Computed values

HSE06 run on monoclinic ZrO2 [P21/c], C on O's site next to interstitial H (remark: C_O–H_i(+7) may not be converged; C_O(+6) may not be converged) finished: association energy (C_O⁺⁶ + Hᵢ⁺¹ -> (C_O–Hᵢ)⁺⁷, positive if bound) = -0.58 eV
r2SCAN run on alpha-quartz SiO2 [P3221], C on Si's site next to Ga on Si's site finished: association energy (C_Si⁰ + Ga_Si⁰ -> (C_Si–Ga_Si)⁰, positive if bound) = 1.04 eV, association energy (C_Si⁰ + Ga_Si⁻¹ -> (C_Si–Ga_Si)⁻¹, positive if bound) = 0.50 eV
HSE06 run on monoclinic HfO2 [P21/c], Zr on Hf's site next to interstitial Li (remark: some electrons of Zr_Hf–Li_i(0) may be the host's own) finished: association energy (Zr_Hf⁰ + Liᵢ⁰ -> (Zr_Hf–Liᵢ)⁰, positive if bound) = 0.28 eV
HSE06 run on 4H-SiC [P63mc], Mg on Si's site next to Si on C's site (remark: Mg_Si–Si_C(+4) may not be converged) finished: association energy (Mg_Si⁺¹ + Si_C⁺¹ + 2 h⁺ -> (Mg_Si–Si_C)⁺⁴, positive if bound) = 4.88 eV
HSE06 run on HfZrO4 [Pc], F on O's site next to a vacancy of O, an ordered alloy finished: association energy (Fermi level at the host's own trapped hole's level, positive if bound) = -0.24 eV, association energy (Fermi level in the middle of the gap, positive if bound) = -0.24 eV, association energy (Fermi level at the conduction band minimum, positive if bound) = 0.80 eV, association energy (neutral defects, positive if bound) = 0.37 eV
r2SCAN run on GaAs, As vacancy defect neighboring Te incorporated on the As sublattice (remark: the host may rearrange around Te_As–v_As(0); Te_As–v_As can rearrange into a lower defect; v_As can rearrange into a lower defect) finished: association energy (Te_As⁺¹ + v_As⁻¹ -> (Te_As–v_As)⁰, positive if bound) = 0.63 eV
HSE06 run on Si, P on a lattice site neighboring Ga on a lattice site finished: association energy (Fermi level at the valence band maximum, positive if bound) = 0.76 eV, association energy (Fermi level in the middle of the gap, positive if bound) = 0.76 eV, association energy (Fermi level at the conduction band minimum, positive if bound) = 0.76 eV, association energy (neutral defects, positive if bound) = 1.91 eV
HSE06 run on GaN, C incorporated on the N sublattice neighboring As incorporated on the N sublattice finished: association energy (Fermi level in the middle of the gap, positive if bound) = 0.00 eV, association energy (Fermi level at the conduction band minimum, positive if bound) = 0.00 eV, association energy (neutral defects, positive if bound) = 0.66 eV
HSE06 run on h-BN [P63/mmc], N on B's site next to N on B's site (remark: N_B(+2) may not be converged) finished: association energy (Fermi level at the valence band maximum, positive if bound) = -1.63 eV
r2SCAN run on α-Al2O3 [R-3c], Cl on O's site next to F on O's site finished: association energy (Cl_O⁺¹ + F_O⁺¹ -> (Cl_O–F_O)⁺², positive if bound) = -0.24 eV, association energy (Cl_O⁺¹ + F_O⁻¹ -> (Cl_O–F_O)⁰, positive if bound) = 1.27 eV
HSE06 run on ZnO, zinc divacancy (remark: v_Zn–v_Zn(-4) may not be converged) finished: association energy (Fermi level at the conduction band minimum, positive if bound) = -1.41 eV
PBE0 run on wurtzite AlN [P63mc], Be on Al's site next to C on N's site (remark: Be_Al–C_N(+4) may not be converged; C_N(+4) may not be converged) finished: association energy (Be_Al⁰ + C_N⁺⁴ -> (Be_Al–C_N)⁺⁴, positive if bound) = 3.83 eV
PBE0 run on β-Si₃N₄ [P6₃/m, hexagonal], Si-on-N antisite neighboring Ge incorporated on the Si sublattice (remark: Ge_Si–Si_N(+1) can rearrange into a lower defect; the host may rearrange around Ge_Si–Si_N(+1); Ge_Si–Si_N can rearrange into a lower defect) finished: association energy (Ge_Si⁰ + Si_N⁺¹ -> (Ge_Si–Si_N)⁺¹, positive if bound) = 0.67 eV